Relaxed structures from a DFT study of Ga on Al's site next to interstitial N in AlN (P63mc)

They can include metastable forms, forms that only their symmetry keeps from distorting, and reference structures, such as a clean host or a free molecule. Many lattices were held, and may come from another functional. Learned potentials proposed many of the starting structures, and made any amorphous part.

A supercell with the defect (35 Al, 1 Ga and 37 N atoms, charge +1, net moment 2 μB), relaxed in r2SCAN:
73
Lattice="-7.7678 -2.6908 -4.9789 7.7678 2.6908 -4.9789 4.6607 -8.0725 4.9789" pbc="T T T"
N -1.56 -0.896 -8.069
N 1.528 -0.884 -8.075
Al -0.01 -1.761 -7.445
N 1.578 -4.499 -5.553
N 4.683 -4.481 -5.555
N -3.105 -1.786 -5.598
N -0.034 -1.782 -5.566
N 2.98 -1.819 -5.604
N 4.62 1.01 -5.606
N -1.557 -4.479 -5.544
Al -3.151 -3.565 -5.062
Al 1.567 -6.283 -4.959
Al 4.648 -6.297 -4.979
Al 0.031 -3.573 -5.021
Al 3.114 -3.592 -4.969
Al -1.57 -0.893 -4.974
Al 1.482 -0.882 -4.973
Al 6.212 1.8 -4.981
Ga 4.389 -0.745 -4.934
N -3.197 -3.538 -3.197
N -4.642 -6.274 -3.074
N -1.548 -6.282 -3.112
N 1.554 -6.279 -3.064
N 4.651 -6.28 -3.083
N 7.751 -6.267 -3.092
N 0.009 -3.584 -3.115
N 3.112 -3.589 -3.082
N -1.56 -0.9 -3.076
N 1.541 -0.897 -3.078
N 6.218 -3.63 -2.998
N 4.662 -0.9 -3.039
N 7.818 -0.876 -2.994
Al -1.617 -4.445 -2.862
Al -3.089 -7.168 -2.485
Al 0.001 -7.173 -2.492
Al 3.105 -7.178 -2.484
Al 6.205 -7.168 -2.493
Al -4.692 -4.473 -2.527
Al 1.554 -4.486 -2.494
Al 4.64 -4.505 -2.463
Al 7.799 -4.498 -2.458
Al -3.129 -1.778 -2.526
Al -0.013 -1.806 -2.491
Al 3.079 -1.811 -2.486
Al 6.237 -1.805 -2.49
Al 9.366 -1.81 -2.452
Al 4.658 0.926 -2.492
N -1.958 -4.252 -1.012
N -1.558 -9.863 -0.596
N 0.044 -7.237 -0.594
N 3.115 -7.182 -0.587
N 6.205 -7.168 -0.59
N 1.637 -4.488 -0.591
N 4.676 -4.498 -0.583
N 7.782 -4.463 -0.581
N 10.878 -4.487 -0.593
N -0.002 -1.813 -0.582
N 3.081 -1.805 -0.607
N -1.094 -4.745 -0.223
Al 0.015 -9.01 -0.006
Al 1.573 -6.288 0.002
Al 4.654 -6.282 0.011
Al 7.727 -6.229 0.004
Al 3.165 -3.588 0.007
Al 6.223 -3.606 -0.036
Al 1.548 -0.876 -0.008
Al -1.496 -6.541 0.138
Al 0.26 -3.501 0.138
N 1.558 -6.276 1.9
N 4.66 -6.272 1.909
N 7.758 -6.277 1.892
Al 3.111 -7.177 2.49
Al 6.208 -7.174 2.486

A supercell with the defect (35 Al, 1 Ga and 37 N atoms, charge +1, net moment 2 μB), relaxed in HSE06:
73
Lattice="-7.7678 -2.6908 -4.9789 7.7678 2.6908 -4.9789 4.6607 -8.0725 4.9789" pbc="T T T"
N -1.56 -0.896 -8.069
N 1.528 -0.884 -8.074
Al -0.01 -1.761 -7.445
N 1.578 -4.499 -5.552
N 4.683 -4.481 -5.554
N -3.105 -1.786 -5.598
N -0.035 -1.781 -5.565
N 2.983 -1.816 -5.601
N 4.618 1.004 -5.603
N -1.558 -4.479 -5.543
Al -3.152 -3.565 -5.062
Al 1.567 -6.282 -4.959
Al 4.647 -6.297 -4.979
Al 0.031 -3.573 -5.022
Al 3.114 -3.591 -4.97
Al -1.571 -0.894 -4.974
Al 1.481 -0.882 -4.973
Al 6.21 1.8 -4.981
Ga 4.388 -0.744 -4.933
N -3.196 -3.538 -3.196
N -4.642 -6.274 -3.074
N -1.548 -6.283 -3.112
N 1.554 -6.279 -3.064
N 4.651 -6.28 -3.083
N 7.751 -6.267 -3.092
N 0.009 -3.584 -3.116
N 3.112 -3.589 -3.082
N -1.56 -0.9 -3.075
N 1.541 -0.897 -3.078
N 6.218 -3.629 -2.998
N 4.661 -0.9 -3.044
N 7.817 -0.877 -2.993
Al -1.616 -4.446 -2.867
Al -3.089 -7.168 -2.486
Al 0.001 -7.173 -2.492
Al 3.105 -7.178 -2.484
Al 6.205 -7.168 -2.493
Al -4.692 -4.474 -2.526
Al 1.554 -4.485 -2.494
Al 4.64 -4.505 -2.464
Al 7.799 -4.498 -2.458
Al -3.129 -1.779 -2.524
Al -0.013 -1.805 -2.492
Al 3.079 -1.811 -2.485
Al 6.236 -1.804 -2.488
Al 9.366 -1.81 -2.451
Al 4.658 0.925 -2.492
N -1.956 -4.254 -1.01
N -1.558 -9.862 -0.596
N 0.044 -7.237 -0.594
N 3.115 -7.182 -0.587
N 6.206 -7.168 -0.59
N 1.637 -4.488 -0.59
N 4.677 -4.498 -0.583
N 7.783 -4.463 -0.581
N 10.877 -4.487 -0.592
N -0.003 -1.812 -0.582
N 3.08 -1.805 -0.607
N -1.098 -4.742 -0.229
Al 0.015 -9.01 -0.006
Al 1.574 -6.288 0.002
Al 4.654 -6.282 0.011
Al 7.728 -6.228 0.003
Al 3.165 -3.588 0.007
Al 6.224 -3.607 -0.038
Al 1.548 -0.875 -0.008
Al -1.496 -6.544 0.139
Al 0.264 -3.499 0.139
N 1.558 -6.276 1.9
N 4.66 -6.272 1.909
N 7.758 -6.277 1.891
Al 3.111 -7.177 2.49
Al 6.208 -7.174 2.486

A supercell with the defect (35 Al, 1 Ga and 37 N atoms, charge +1, net moment 2 μB), relaxed in PBEsol:
73
Lattice="-7.7678 -2.6908 -4.9789 7.7678 2.6908 -4.9789 4.6607 -8.0725 4.9789" pbc="T T T"
N -1.56 -0.896 -8.07
N 1.528 -0.883 -8.075
Al -0.01 -1.759 -7.444
N 1.579 -4.5 -5.551
N 4.682 -4.482 -5.556
N -3.103 -1.786 -5.6
N -0.035 -1.781 -5.564
N 2.982 -1.817 -5.602
N 4.619 1.005 -5.604
N -1.557 -4.479 -5.549
Al -3.149 -3.567 -5.066
Al 1.569 -6.283 -4.957
Al 4.647 -6.297 -4.98
Al 0.03 -3.574 -5.023
Al 3.116 -3.591 -4.97
Al -1.572 -0.893 -4.973
Al 1.481 -0.88 -4.971
Al 6.212 1.798 -4.982
Ga 4.386 -0.744 -4.935
N -3.2 -3.537 -3.198
N -4.642 -6.274 -3.073
N -1.547 -6.282 -3.111
N 1.555 -6.279 -3.062
N 4.65 -6.281 -3.084
N 7.751 -6.267 -3.092
N 0.01 -3.585 -3.115
N 3.112 -3.589 -3.082
N -1.56 -0.9 -3.075
N 1.54 -0.897 -3.077
N 6.218 -3.632 -2.994
N 4.661 -0.9 -3.047
N 7.82 -0.875 -2.988
Al -1.619 -4.444 -2.857
Al -3.088 -7.167 -2.486
Al 0 -7.173 -2.493
Al 3.105 -7.179 -2.484
Al 6.205 -7.167 -2.494
Al -4.691 -4.473 -2.526
Al 1.553 -4.485 -2.496
Al 4.638 -4.507 -2.463
Al 7.801 -4.499 -2.458
Al -3.128 -1.781 -2.524
Al -0.014 -1.807 -2.491
Al 3.079 -1.811 -2.489
Al 6.237 -1.804 -2.499
Al 9.368 -1.811 -2.451
Al 4.657 0.925 -2.496
N -1.964 -4.251 -1.003
N -1.558 -9.861 -0.596
N 0.047 -7.238 -0.596
N 3.115 -7.182 -0.587
N 6.205 -7.168 -0.591
N 1.64 -4.49 -0.593
N 4.677 -4.499 -0.581
N 7.785 -4.462 -0.58
N 10.877 -4.488 -0.594
N -0.003 -1.811 -0.583
N 3.079 -1.805 -0.608
N -1.095 -4.743 -0.212
Al 0.015 -9.012 -0.006
Al 1.573 -6.287 -0.001
Al 4.654 -6.282 0.012
Al 7.726 -6.229 0.004
Al 3.167 -3.586 0.008
Al 6.224 -3.605 -0.039
Al 1.548 -0.875 -0.009
Al -1.496 -6.545 0.139
Al 0.266 -3.498 0.14
N 1.558 -6.276 1.898
N 4.659 -6.271 1.909
N 7.756 -6.277 1.892
Al 3.11 -7.177 2.488
Al 6.208 -7.174 2.486

A supercell with the defect (35 Al, 1 Ga and 37 N atoms, charge +1, net moment 2 μB), relaxed in RPBE:
73
Lattice="-7.7678 -2.6908 -4.9789 7.7678 2.6908 -4.9789 4.6607 -8.0725 4.9789" pbc="T T T"
N -1.56 -0.896 -8.071
N 1.527 -0.883 -8.075
Al -0.011 -1.758 -7.444
N 1.579 -4.502 -5.55
N 4.682 -4.481 -5.556
N -3.104 -1.784 -5.598
N -0.038 -1.781 -5.564
N 2.975 -1.823 -5.606
N 4.621 1.013 -5.608
N -1.557 -4.479 -5.544
Al -3.151 -3.566 -5.068
Al 1.569 -6.284 -4.957
Al 4.647 -6.296 -4.98
Al 0.032 -3.573 -5.024
Al 3.115 -3.593 -4.97
Al -1.572 -0.892 -4.972
Al 1.479 -0.881 -4.972
Al 6.213 1.801 -4.983
Ga 4.383 -0.743 -4.931
N -3.201 -3.537 -3.199
N -4.642 -6.275 -3.073
N -1.546 -6.284 -3.112
N 1.554 -6.279 -3.062
N 4.65 -6.28 -3.084
N 7.75 -6.267 -3.092
N 0.012 -3.584 -3.115
N 3.113 -3.589 -3.082
N -1.559 -0.899 -3.075
N 1.54 -0.897 -3.077
N 6.217 -3.632 -2.992
N 4.662 -0.901 -3.033
N 7.82 -0.874 -2.985
Al -1.618 -4.445 -2.867
Al -3.087 -7.167 -2.486
Al 0 -7.173 -2.494
Al 3.105 -7.179 -2.484
Al 6.204 -7.167 -2.494
Al -4.692 -4.474 -2.529
Al 1.554 -4.485 -2.496
Al 4.638 -4.507 -2.463
Al 7.802 -4.499 -2.458
Al -3.128 -1.78 -2.527
Al -0.014 -1.807 -2.492
Al 3.078 -1.812 -2.486
Al 6.239 -1.805 -2.494
Al 9.369 -1.811 -2.451
Al 4.658 0.926 -2.494
N -1.958 -4.256 -1.011
N -1.558 -9.861 -0.597
N 0.047 -7.237 -0.597
N 3.115 -7.182 -0.587
N 6.206 -7.168 -0.591
N 1.64 -4.489 -0.593
N 4.677 -4.499 -0.582
N 7.785 -4.462 -0.58
N 10.878 -4.487 -0.594
N -0.004 -1.811 -0.584
N 3.077 -1.806 -0.606
N -1.092 -4.743 -0.207
Al 0.014 -9.012 -0.006
Al 1.572 -6.286 -0.001
Al 4.654 -6.283 0.012
Al 7.726 -6.228 0.003
Al 3.167 -3.587 0.008
Al 6.224 -3.606 -0.039
Al 1.546 -0.874 -0.01
Al -1.497 -6.547 0.14
Al 0.268 -3.495 0.142
N 1.557 -6.276 1.898
N 4.659 -6.271 1.909
N 7.757 -6.278 1.891
Al 3.11 -7.177 2.488
Al 6.208 -7.174 2.485
